Relaxed structures from a DFT study of Pd on Ga's site in GaAs (F-43m)

They can include metastable forms and reference structures, such as a clean host or a free molecule. Learned potentials proposed many of the starting structures, and made any amorphous part.

A periodic cell (As128Ga127Pd, charge +1, net moment 2 μB), relaxed in DD-r2SCAN (8.6% exact exchange):
256
Lattice="-11.3151 11.3151 11.3151 11.3151 -11.3151 11.3151 11.3151 11.3151 -11.3151" pbc="T T T"
As 9.881 12.669 -9.878
Ga 11.304 8.519 -8.489
Ga 8.447 11.297 -8.448
As 7.068 7.075 -7.069
As 12.731 7.091 -7.079
As 9.892 9.903 -7.054
As 7.049 12.735 -7.05
Ga 5.654 5.655 -5.655
Ga 11.308 5.668 -5.662
Ga 8.476 8.481 -5.643
Ga 5.641 11.307 -5.642
Ga 8.484 14.14 -5.649
As 7.074 4.244 -4.245
As 12.727 4.251 -4.25
As 4.239 7.065 -4.239
As 9.899 7.073 -4.237
As 7.064 9.899 -4.234
As 4.234 12.733 -4.234
As 9.898 12.729 -4.235
Ga 11.312 2.832 -2.834
Ga 2.824 5.648 -2.824
Ga 8.485 5.655 -2.825
Ga 14.139 5.66 -2.829
Ga 5.65 8.481 -2.822
Ga 11.314 8.487 -2.823
Ga 2.822 11.313 -2.823
Ga 8.48 11.315 -2.823
Ga 5.653 14.146 -2.826
Ga 2.827 16.985 -2.828
As 4.237 4.226 -1.417
As 9.902 4.243 -1.414
As 15.552 4.242 -1.415
As 1.411 7.062 -1.412
As 7.065 7.064 -1.413
As 12.729 7.072 -1.412
As 4.237 9.898 -1.411
As 9.896 9.899 -1.412
As 1.411 12.733 -1.412
As 7.065 12.731 -1.412
As 4.237 15.567 -1.413
As 1.409 18.411 -1.41
Pd -0.001 0 0
Ga 5.67 0 0
Ga 11.314 0 0
Ga 16.958 0 0
Ga 2.827 2.797 0.01
Ga 8.491 2.828 0.001
Ga 14.138 2.828 -0.001
Ga 19.803 2.795 -0.009
Ga 0 5.644 0
Ga 5.653 5.647 0.006
Ga 16.977 5.647 -0.006
Ga 11.314 5.657 0
Ga 2.825 8.481 0
Ga 8.481 8.483 0.002
Ga -0.001 11.315 0
Ga 5.651 11.315 0
Ga 2.825 14.149 0
Ga 8.481 14.147 -0.002
Ga -0.001 16.986 0
As 1.435 -1.352 1.435
As 7.079 -1.414 1.416
As 12.726 -1.416 1.418
As 18.369 -1.412 1.422
As 4.261 1.412 1.423
As 9.902 1.415 1.418
As 15.549 1.413 1.416
As 1.41 4.219 1.411
As 7.077 4.242 1.415
As 12.727 4.243 1.414
As 18.393 4.224 1.417
As -1.413 7.062 1.412
As 4.237 7.063 1.414
As 9.9 7.072 1.413
As 15.564 7.064 1.413
As 1.411 9.897 1.412
As 7.066 9.899 1.412
As -1.413 12.733 1.412
As 4.237 12.732 1.412
As 9.896 12.731 1.412
As 1.411 15.567 1.412
As -1.411 18.411 1.41
Ga 5.665 -2.825 2.83
Ga 11.312 -2.832 2.834
Ga 16.958 -2.834 2.838
Ga 8.492 0 2.834
Ga 14.137 0 2.834
Ga 0.009 2.797 2.828
Ga 5.671 2.834 2.838
Ga 11.316 2.832 2.834
Ga 16.964 2.825 2.831
Ga -2.825 5.648 2.825
Ga 2.827 5.645 2.828
Ga 8.49 5.66 2.83
Ga 14.144 5.655 2.825
Ga 0 8.481 2.826
Ga 5.653 8.483 2.826
Ga 11.315 8.487 2.824
Ga -2.823 11.313 2.823
Ga 2.822 11.317 2.823
Ga 8.48 11.315 2.823
Ga -0.001 14.149 2.826
Ga 5.65 14.149 2.822
Ga -2.829 16.985 2.828
Ga 2.824 16.982 2.824
Ga 2.866 0.02 2.867
As 12.727 -4.251 4.25
As 7.074 -4.244 4.245
As 9.903 -1.417 4.249
As 12.726 1.416 4.249
As -1.418 4.226 4.238
As 4.245 4.24 4.246
As 15.554 4.244 4.245
As 9.901 4.25 4.249
As -4.24 7.065 4.24
As 1.413 7.063 4.238
As 7.069 7.071 4.24
As 12.73 7.072 4.237
As -1.412 9.898 4.238
As 4.233 9.897 4.234
As 9.898 9.901 4.235
As -4.235 12.733 4.234
As 1.411 12.732 4.238
As 7.064 12.731 4.235
As -1.414 15.567 4.238
As 4.239 15.565 4.239
As 4.264 -1.42 4.265
As 15.549 -1.416 4.25
As 1.422 1.413 4.262
As 7.08 1.416 4.25
Ga 8.484 8.49 5.649
Ga -5.642 11.307 5.642
Ga 5.641 11.322 5.642
Ga 8.477 14.149 5.644
Ga 5.654 -5.655 5.655
Ga 2.83 -2.825 5.666
Ga 8.488 -2.832 5.662
Ga 14.136 -2.835 5.665
Ga -0.001 0 5.671
Ga 5.673 0.008 5.673
Ga 11.314 0 5.663
Ga 2.837 2.834 5.672
Ga 8.492 2.834 5.665
Ga 14.14 2.831 5.662
Ga 0.005 5.647 5.654
Ga -5.656 5.655 5.655
Ga 5.659 5.66 5.66
Ga 11.32 5.667 5.662
Ga -2.823 8.481 5.651
Ga 2.825 8.483 5.654
Ga -0.001 11.315 5.652
Ga -2.827 14.146 5.654
Ga 2.821 14.149 5.651
As 9.901 -4.252 7.077
As 4.244 -4.244 7.075
As 1.416 -1.414 7.08
As 7.08 -1.418 7.081
As 12.726 -1.417 7.077
As 4.249 1.416 7.081
As 9.903 1.417 7.077
As -4.246 4.244 7.075
As 1.414 4.242 7.078
As 7.075 4.25 7.076
As 12.728 4.252 7.077
As -7.07 7.075 7.069
As -1.414 7.064 7.066
As 4.239 7.071 7.07
As 9.897 7.089 7.077
As -4.235 9.899 7.065
As 1.411 9.899 7.066
As 7.049 9.894 7.05
As -7.051 12.735 7.05
As -1.412 12.731 7.066
As 4.234 12.731 7.065
As 9.892 12.726 7.055
As 7.068 15.555 7.069
Ga -8.449 11.296 8.448
Ga 8.447 11.332 8.448
Ga 8.486 -5.67 8.487
Ga 5.661 -2.832 8.489
Ga 11.314 -2.834 8.49
Ga 2.833 0 8.493
Ga 8.492 0.002 8.492
Ga 0 2.828 8.492
Ga 5.664 2.834 8.493
Ga 11.315 2.834 8.49
Ga -2.825 5.655 8.486
Ga 2.829 5.66 8.49
Ga 8.49 5.667 8.49
Ga -5.644 8.481 8.477
Ga 0.001 8.483 8.482
Ga 5.648 8.49 8.485
Ga 11.323 8.518 8.487
Ga -2.823 11.315 8.481
Ga 2.822 11.315 8.481
Ga -5.65 14.14 8.485
Ga 5.643 14.149 8.478
As 9.905 -7.096 9.905
As 7.077 -4.252 9.902
As 4.248 -1.417 9.903
As 9.902 -1.418 9.903
As 1.417 1.415 9.903
As 7.076 1.417 9.904
As -1.415 4.243 9.903
As 4.248 4.251 9.902
As 9.902 4.252 9.903
As -4.238 7.073 9.9
As 1.412 7.072 9.901
As 7.076 7.089 9.898
As -7.054 9.903 9.893
As -1.413 9.899 9.897
As 4.234 9.901 9.899
As 9.879 9.959 9.879
As -9.879 12.669 9.881
As -4.236 12.729 9.899
As 1.411 12.731 9.897
As 7.054 12.726 9.893
Ga 2.833 -2.832 11.313
Ga 8.489 -2.834 11.315
Ga -0.001 0 11.315
Ga 5.662 0 11.315
Ga 2.833 2.832 11.317
Ga 8.489 2.834 11.315
Ga -5.663 5.668 11.309
Ga -0.001 5.657 11.315
Ga 5.661 5.667 11.321
Ga -8.49 8.519 11.305
Ga -2.824 8.487 11.314
Ga 2.823 8.487 11.316
Ga 8.487 8.518 11.324
As 1.417 -1.416 12.727
As 7.076 -1.417 12.727
As 4.248 1.416 12.727
As 1.414 4.243 12.728
As -4.25 4.251 12.728
As 7.076 4.252 12.729
As -7.079 7.091 12.732
As -1.413 7.072 12.73
As 4.237 7.072 12.73
Ga 5.664 -2.834 14.137
Ga 2.833 0 14.138
Ga -0.001 2.828 14.139
Ga 5.661 2.831 14.141
Ga -2.83 5.66 14.14
Ga 2.824 5.655 14.145
As 4.249 -1.416 15.549
As 1.416 1.413 15.55
As -1.416 4.242 15.553
As 4.244 4.244 15.555
Ga 2.837 -2.834 16.959
Ga -0.001 0 16.959
Ga 2.83 2.825 16.964
Ga -0.007 5.647 16.978
As 1.421 -1.412 18.369
As 1.416 4.224 18.394
Ga -0.01 2.795 19.804

A periodic cell (As128Ga127Pd, net moment 3 μB), relaxed in DD-r2SCAN (8.6% exact exchange):
256
Lattice="-11.3151 11.3151 11.3151 11.3151 -11.3151 11.3151 11.3151 11.3151 -11.3151" pbc="T T T"
Ga 11.318 8.488 -8.488
Ga 8.488 11.318 -8.488
As 7.072 7.073 -7.072
As 12.731 7.069 -7.068
As 9.9 9.901 -7.074
As 7.068 12.731 -7.068
Ga 5.658 5.658 -5.658
Ga 11.313 5.656 -5.655
Ga 8.487 8.487 -5.659
Ga 5.655 11.314 -5.655
As 7.072 4.244 -4.244
As 12.729 4.242 -4.242
As 4.243 7.073 -4.244
As 9.9 7.072 -4.243
As 7.072 9.901 -4.243
As 4.241 12.73 -4.242
Ga 5.658 2.829 -2.829
Ga 11.314 2.828 -2.828
Ga 16.974 2.828 -2.828
Ga 2.829 5.658 -2.829
Ga 8.486 5.658 -2.829
Ga 14.143 5.657 -2.828
Ga 5.657 8.487 -2.829
Ga 11.315 8.487 -2.829
Ga 2.827 11.315 -2.828
Ga 8.486 11.316 -2.829
Ga 5.657 14.144 -2.828
Ga 2.827 16.974 -2.828
As 1.415 1.416 -1.416
As 7.07 1.414 -1.414
As 12.73 1.414 -1.414
As 18.389 1.414 -1.414
As 4.246 4.246 -1.416
As 9.9 4.243 -1.414
As 15.558 4.243 -1.414
As 1.414 7.071 -1.414
As 7.072 7.073 -1.415
As 12.729 7.072 -1.414
As 4.243 9.901 -1.414
As 9.9 9.901 -1.415
As 1.413 12.73 -1.414
As 7.071 12.729 -1.414
As 4.242 15.558 -1.414
As 1.413 18.39 -1.414
Pd -0.001 0 0
Ga 5.654 0 0
Ga 11.314 0 0
Ga 16.975 0 0
Ga 2.826 2.827 -0.003
Ga 8.485 2.829 0
Ga 14.144 2.829 0.001
Ga -0.001 5.654 0
Ga 5.659 5.659 0.002
Ga 11.314 5.658 0
Ga 2.828 8.485 0
Ga 8.487 8.487 0.001
Ga -0.001 11.315 0
Ga 5.657 11.315 0
Ga 2.828 14.145 0.001
Ga -0.001 16.976 0
As 1.415 -1.416 1.416
As 7.07 -1.414 1.414
As 12.73 -1.414 1.414
As 18.389 -1.414 1.414
As -1.416 1.416 1.416
As 4.24 1.414 1.414
As 9.899 1.414 1.414
As 15.559 1.414 1.414
As 1.414 4.24 1.414
As 7.071 4.243 1.415
As 12.729 4.243 1.414
As -1.415 7.071 1.414
As 4.242 7.072 1.415
As 9.9 7.072 1.415
As 1.414 9.9 1.414
As 7.071 9.901 1.415
As -1.415 12.73 1.414
As 4.243 12.729 1.414
As 1.414 15.559 1.414
As -1.415 18.39 1.414
Ga 5.657 -2.829 2.829
Ga 11.314 -2.828 2.828
Ga 16.974 -2.828 2.828
Ga 2.826 -0.003 2.827
Ga 8.485 -0.001 2.829
Ga 14.144 0.001 2.829
Ga -0.004 2.827 2.827
Ga 5.655 2.828 2.828
Ga 11.315 2.828 2.828
Ga 16.971 2.829 2.829
Ga -2.83 5.658 2.829
Ga 2.827 5.656 2.828
Ga 8.486 5.657 2.829
Ga 14.143 5.658 2.829
Ga -0.001 8.485 2.829
Ga 5.657 8.486 2.829
Ga 11.314 8.487 2.83
Ga -2.828 11.315 2.828
Ga 2.827 11.316 2.828
Ga 8.486 11.314 2.83
Ga 0 14.145 2.829
Ga 5.657 14.143 2.829
Ga -2.828 16.974 2.828
Ga 2.829 16.972 2.829
As 7.072 -4.244 4.244
As 12.729 -4.242 4.242
As 4.246 -1.416 4.247
As 9.9 -1.414 4.243
As 15.558 -1.414 4.243
As 1.413 1.414 4.241
As 7.071 1.415 4.243
As 12.729 1.414 4.243
As -1.417 4.246 4.247
As 4.242 4.242 4.243
As 9.9 4.242 4.242
As 15.557 4.244 4.244
As -4.244 7.073 4.244
As 1.414 7.072 4.243
As 7.071 7.071 4.242
As 12.729 7.072 4.244
As -1.415 9.901 4.243
As 4.241 9.9 4.242
As 9.9 9.901 4.244
As -4.243 12.73 4.242
As 1.414 12.729 4.243
As 7.072 12.73 4.244
As -1.415 15.558 4.243
As 4.243 15.557 4.244
Ga 5.658 -5.658 5.658
Ga 11.313 -5.656 5.656
Ga 2.829 -2.829 5.658
Ga 8.486 -2.829 5.658
Ga 14.143 -2.828 5.657
Ga -0.001 0 5.654
Ga 5.659 0.001 5.66
Ga 11.314 0 5.658
Ga -2.83 2.829 5.658
Ga 2.827 2.828 5.656
Ga 8.486 2.828 5.657
Ga 14.143 2.829 5.658
Ga -5.659 5.658 5.658
Ga 0.001 5.659 5.66
Ga 5.656 5.657 5.657
Ga 11.316 5.656 5.656
Ga -2.829 8.487 5.658
Ga 2.828 8.486 5.657
Ga 8.485 8.486 5.657
Ga -5.656 11.314 5.656
Ga -0.001 11.315 5.658
Ga 5.655 11.317 5.656
Ga -2.829 14.144 5.657
Ga 2.828 14.143 5.658
As 7.072 -7.073 7.073
As 12.731 -7.069 7.069
As 4.243 -4.244 7.073
As 9.9 -4.243 7.073
As 1.413 -1.414 7.071
As 7.072 -1.415 7.073
As 12.729 -1.414 7.072
As -1.415 1.414 7.071
As 4.242 1.415 7.072
As 9.9 1.414 7.072
As -4.244 4.244 7.073
As 1.414 4.243 7.072
As 7.071 4.242 7.071
As 12.729 4.243 7.073
As -7.073 7.073 7.073
As -1.415 7.073 7.073
As 4.242 7.071 7.071
As 9.898 7.069 7.069
As -4.244 9.901 7.073
As 1.414 9.901 7.072
As 7.068 9.899 7.069
As -7.069 12.731 7.069
As -1.415 12.729 7.072
As 4.243 12.73 7.073
Ga 11.318 -8.488 8.489
Ga 8.487 -5.659 8.487
Ga 5.657 -2.829 8.487
Ga 11.315 -2.83 8.487
Ga 2.828 -0.001 8.486
Ga 8.487 0.001 8.487
Ga -0.001 2.829 8.486
Ga 5.657 2.828 8.486
Ga 11.314 2.83 8.487
Ga -2.829 5.658 8.487
Ga 2.828 5.657 8.486
Ga 8.485 5.657 8.486
Ga -5.66 8.487 8.488
Ga 0 8.487 8.487
Ga 5.656 8.486 8.486
Ga 11.311 8.488 8.489
Ga -8.489 11.318 8.489
Ga -2.83 11.316 8.487
Ga 2.829 11.314 8.487
Ga 8.488 11.312 8.489
As 9.9 -7.075 9.901
As 7.072 -4.243 9.901
As 4.243 -1.414 9.901
As 9.9 -1.415 9.901
As 1.414 1.414 9.9
As 7.071 1.414 9.901
As -1.415 4.243 9.901
As 4.241 4.242 9.9
As 9.9 4.244 9.901
As -4.244 7.072 9.901
As 1.414 7.072 9.901
As 7.068 7.069 9.899
As -7.075 9.901 9.901
As -1.416 9.901 9.901
As 4.244 9.901 9.901
As 9.899 9.899 9.899
Ga 8.488 -8.488 11.318
Ga 5.655 -5.656 11.314
Ga 2.827 -2.828 11.315
Ga 8.486 -2.83 11.316
Ga -0.001 0 11.315
Ga 5.657 0 11.315
Ga -2.828 2.828 11.315
Ga 2.827 2.828 11.316
Ga 8.486 2.83 11.315
Ga -5.656 5.656 11.314
Ga -0.001 5.658 11.315
Ga 5.655 5.656 11.317
Ga -8.489 8.488 11.318
Ga -2.83 8.487 11.316
Ga 2.829 8.487 11.315
Ga 8.488 8.489 11.312
As 7.068 -7.069 12.732
As 4.241 -4.242 12.73
As 1.413 -1.414 12.73
As 7.071 -1.414 12.729
As -1.415 1.414 12.73
As 4.243 1.414 12.73
As -4.243 4.242 12.73
As 1.414 4.243 12.73
As 7.072 4.243 12.73
As -7.069 7.069 12.732
As -1.415 7.072 12.729
As 4.243 7.072 12.73
Ga 5.657 -2.828 14.144
Ga 2.828 0.001 14.145
Ga 0 2.829 14.145
Ga 5.657 2.829 14.144
Ga -2.829 5.657 14.144
Ga 2.828 5.658 14.144
As 4.242 -1.414 15.559
As 1.414 1.414 15.559
As -1.415 4.243 15.559
As 4.243 4.244 15.557
Ga 2.827 -2.828 16.974
Ga -0.001 0 16.976
Ga -2.828 2.828 16.974
Ga 2.829 2.829 16.972
As 1.413 -1.414 18.39
As -1.415 1.414 18.39

A periodic cell (As128Ga127Pd, charge -1, net moment 2 μB), relaxed in DD-r2SCAN (8.6% exact exchange):
256
Lattice="-11.3151 11.3151 11.3151 11.3151 -11.3151 11.3151 11.3151 11.3151 -11.3151" pbc="T T T"
Ga 8.501 11.318 -8.471
As 9.908 9.897 -7.064
As 7.076 12.734 -7.068
Ga 8.489 8.48 -5.653
Ga 14.14 8.48 -5.662
Ga 5.661 11.317 -5.656
As 12.721 9.897 -4.25
As 4.244 7.07 -4.242
As 9.901 7.061 -4.244
As 15.553 7.065 -4.247
As 7.073 9.9 -4.242
As 4.247 12.733 -4.242
Ga 5.661 2.828 -2.827
Ga 8.485 5.644 -2.828
Ga 14.136 5.645 -2.835
Ga 2.828 5.66 -2.826
Ga 5.657 8.486 -2.826
Ga 11.31 8.48 -2.832
Ga 2.831 11.318 -2.826
Ga 8.487 11.318 -2.829
Ga 5.664 14.153 -2.831
Ga 2.831 16.975 -2.829
As 1.415 1.418 -1.41
As 12.742 1.411 -1.412
As 18.391 1.414 -1.409
As 4.243 4.244 -1.413
As 9.905 4.231 -1.419
As 15.556 4.239 -1.415
As 1.414 7.074 -1.412
As 7.072 7.068 -1.415
As 12.724 7.065 -1.419
As 4.242 9.901 -1.412
As 9.899 9.9 -1.416
As 1.414 12.728 -1.412
As 7.071 12.732 -1.414
As 4.244 15.559 -1.414
As 1.414 18.385 -1.412
Ga 0.001 0.002 0.004
Ga 5.66 0.003 -0.003
Ga 17.006 -0.002 0.034
Ga 2.826 2.838 0.007
Ga 8.484 2.828 -0.004
Ga 14.14 2.825 0.002
Ga 5.652 5.662 0.005
Ga 11.31 5.65 -0.004
Ga 16.967 5.654 -0.004
Ga 2.82 8.496 0.009
Ga 8.483 8.486 0
Ga 14.135 8.482 -0.007
Ga -0.005 11.317 0.008
Ga 5.654 11.318 0.004
Ga 2.83 14.143 0.004
Ga 0.004 16.965 0.005
As 1.415 -1.415 1.417
As 7.072 -1.414 1.413
As 12.731 -1.415 1.415
As 18.411 -1.419 1.44
As -1.411 1.419 1.42
As 4.243 1.417 1.415
As 9.9 1.413 1.413
As 15.563 1.414 1.419
As 7.07 4.244 1.414
As 12.726 4.242 1.416
As 18.384 4.242 1.413
As 1.414 4.258 1.422
As 4.239 7.08 1.418
As 9.9 7.07 1.413
As 15.547 7.066 1.408
As 1.406 9.904 1.423
As 7.07 9.901 1.415
As 12.726 9.901 1.411
As 4.236 12.726 1.421
As 1.409 15.546 1.42
As -1.41 18.38 1.419
As 4.242 18.383 1.415
Ga 11.315 -2.827 2.827
Ga 16.979 -2.833 2.838
Ga 2.827 0.003 2.83
Ga 8.483 0.003 2.827
Ga 14.146 -0.002 2.828
Ga -0.001 2.841 2.832
Ga 5.65 2.838 2.831
Ga 11.311 2.827 2.828
Ga 16.972 2.829 2.831
Ga 2.811 5.691 2.847
Ga 8.483 5.66 2.829
Ga 14.138 5.655 2.828
Ga -0.05 8.52 2.838
Ga 5.648 8.496 2.838
Ga 11.313 8.486 2.827
Ga 8.484 11.318 2.826
Ga 5.653 14.143 2.828
Ga -2.823 16.96 2.836
Ga 2.828 16.959 2.829
Ga 0.004 19.795 2.832
Ga 2.801 11.329 2.856
Ga 0.011 14.106 2.851
As 7.069 -4.245 4.243
As 12.728 -4.241 4.244
As 4.24 -1.415 4.242
As 9.898 -1.413 4.242
As 15.561 -1.414 4.246
As 1.413 1.421 4.244
As 7.067 1.418 4.243
As 12.728 1.412 4.243
As 9.899 4.244 4.243
As 15.553 4.241 4.244
As -1.413 4.258 4.246
As 4.236 4.258 4.243
As 7.07 7.074 4.243
As 12.728 7.074 4.244
As 9.899 9.902 4.241
As -1.492 9.954 4.166
As 7.07 12.728 4.243
As -1.415 15.54 4.243
As 4.237 15.546 4.248
As -4.239 18.38 4.248
As 1.413 18.376 4.244
As 1.402 7.12 4.256
As 4.234 9.904 4.252
As 1.367 12.685 4.291
Ga -2.821 8.52 5.608
Ga 2.806 14.106 5.647
Ga 11.315 -5.657 5.658
Ga 8.484 -2.829 5.656
Ga 14.145 -2.829 5.659
Ga -0.001 0.003 5.658
Ga 5.653 0.002 5.656
Ga 11.315 -0.002 5.658
Ga -2.826 2.841 5.658
Ga 2.825 2.841 5.658
Ga 8.487 2.827 5.658
Ga 14.142 2.827 5.657
Ga -0.001 5.688 5.658
Ga 5.661 5.658 5.663
Ga 11.315 5.658 5.658
Ga 16.968 5.658 5.653
Ga 2.82 8.521 5.708
Ga 8.484 8.488 5.658
Pd -0.001 11.166 5.658
Ga -5.651 11.317 5.653
Ga 5.65 11.317 5.662
Ga 11.315 11.313 5.658
Ga -2.807 14.106 5.669
Ga 8.484 14.142 5.655
Ga -5.654 16.965 5.663
Ga -0.001 16.951 5.658
Ga 5.653 16.965 5.653
As -1.368 12.685 7.025
As 12.729 -7.071 7.073
As 9.901 -4.241 7.071
As 7.068 -1.414 7.07
As 12.731 -1.413 7.073
As -1.414 1.421 7.072
As 4.238 1.419 7.068
As 9.901 1.412 7.073
As 7.076 4.241 7.072
As 12.73 4.244 7.072
As -4.237 4.258 7.073
As 1.412 4.258 7.07
As -7.071 7.074 7.072
As -1.403 7.12 7.06
As 4.254 7.068 7.078
As 9.901 7.074 7.072
As -4.235 9.904 7.064
As 7.071 9.9 7.075
As 1.491 9.955 7.149
As -7.071 12.728 7.073
As 4.245 12.726 7.085
As 9.9 12.727 7.071
As -4.239 15.546 7.067
As 1.414 15.54 7.073
Ga 8.485 -5.66 8.481
Ga 5.65 -2.833 8.478
Ga 11.314 -2.827 8.489
Ga 2.813 0.003 8.472
Ga 8.483 -0.002 8.487
Ga 0 2.841 8.483
Ga 5.657 2.829 8.485
Ga 11.318 2.827 8.488
Ga -2.812 5.691 8.469
Ga 2.834 5.663 8.492
Ga 8.491 5.655 8.488
Ga -5.649 8.496 8.478
Ga 0.049 8.521 8.478
Ga 5.666 8.48 8.497
Ga 11.316 8.486 8.489
Ga -8.485 11.318 8.489
Ga -2.802 11.329 8.46
Ga 8.485 11.313 8.489
Ga -0.012 14.106 8.464
Ga 5.658 14.14 8.483
Ga 2.892 11.293 8.55
As 9.9 -7.074 9.896
As 7.065 -4.249 9.89
As 4.218 -1.419 9.876
As 9.898 -1.415 9.901
As 1.41 1.419 9.896
As 7.066 1.414 9.896
As 4.245 4.242 9.903
As 9.903 4.242 9.899
As -1.415 4.258 9.894
As -4.24 7.08 9.897
As 1.42 7.068 9.912
As 7.082 7.066 9.907
As -7.071 9.901 9.901
As -1.407 9.904 9.893
As 9.903 9.901 9.905
As -4.237 12.726 9.895
As 4.298 9.89 9.956
Ga 8.488 -8.486 11.315
Ga 11.309 -5.657 11.312
Ga 8.475 -2.835 11.306
Ga -0.002 0.002 11.311
Ga 5.623 -0.002 11.282
Ga -2.827 2.838 11.308
Ga 2.826 2.829 11.315
Ga 8.489 2.825 11.314
Ga -5.653 5.662 11.311
Ga 0.005 5.658 11.319
Ga 5.661 5.654 11.32
Ga -8.484 8.486 11.316
Ga -2.821 8.496 11.307
Ga 2.839 8.48 11.324
Ga 8.494 8.482 11.323
Ga 0.004 11.317 11.308
As 9.894 -4.247 12.718
As 7.016 -1.426 12.674
As -1.416 1.418 12.726
As 4.238 1.414 12.725
As 9.887 1.411 12.728
As -4.244 4.244 12.728
As 1.414 4.241 12.734
As 7.073 4.239 12.731
As -1.415 7.074 12.728
As 4.249 7.066 12.74
Ga 8.48 -5.652 14.139
Ga 5.648 -2.835 14.134
Ga 2.829 -0.002 14.142
Ga 8.422 -0.022 14.081
Ga 0 2.827 14.146
Ga 5.656 2.825 14.147
Ga -2.829 5.66 14.142
Ga 2.829 5.655 14.149
Ga -5.658 8.486 14.142
As 7.069 1.411 15.545
As 7.06 -4.247 15.553
As 4.243 -1.415 15.556
As 1.414 1.412 15.56
As -1.415 4.244 15.558
As 4.241 4.242 15.561
Ga 2.83 -2.827 16.972
Ga 2.83 2.827 16.976
As 1.415 -1.413 18.39
As -4.242 4.242 18.385
Ga -0.001 2.827 19.8
